* Sr<sub>2</sub>CoRhIn<sub>4</sub> (Amm2, No. 38): DFT-r2SCAN ħω_p 3.71 eV, rms band velocity at the Fermi level 5.15 ×10⁵ m/s, figure of merit ρ<sub>0λ</sub> 19.7 ×10⁻¹⁶ Ω m², ħω_p,min 3.10 eV, ħω_p (max) 4.40 eV, ρ<sub>0λ</sub> along the best axis 13.7 ×10⁻¹⁶ Ω m²
* FeNi4Al5 (P4/mmm): DFT-r2SCAN ħω_p 4.39 eV, rms band velocity at the Fermi level 4.67 ×10⁵ m/s, figure of merit ρ<sub>0λ</sub> 12.9 ×10⁻¹⁶ Ω m², ħω_p,min 3.68 eV, ħω_p (max) 4.71 eV, ρ<sub>0λ</sub> along the best axis 11.4 ×10⁻¹⁶ Ω m²